| compound | space group | system | theory | density of electronic states g(E) within roughly 0.4 eV on either side of the Fermi level [states/eV per atom] |
|---|---|---|---|---|
| Sc6S5 | C2/m | neutral S interstitial, 33-atom cell | MS-PBEl | 0.501 |
| Zr3Ti2N5 | I4/mmm | neutral Zr vacancy (site 1 of 2), 50-atom cell | HISS | 0.252 |